Calculated properties

We ran vdW-DF-cx on GeSb4Se7 (C2/m, No. 12) and found that its volume is 26.4 Å³ per atom.
When trirutile-type magnesium tantalate is calculated with DFT (r2SCAN), the mean surface energy of the equilibrium shape is 1.25 J/m², the share of the equilibrium shape on its main form of face is 46 %, the flatness of the equilibrium shape is 1, the elongation of the equilibrium shape is 1.34, the sphericity of the equilibrium shape is 0.92 and the formation energy of a 5 nm particle is -3.018 eV per atom.